Simulation summary

At the rev-vdW-DF2 level, the elementary step Zn(C2H5)F* + * → Zn(C2H5)* + F* on Ru(0001) (remark: this method puts whole depositions too far uphill) shows a reaction energy (each species adsorbed separately) of -0.06 eV.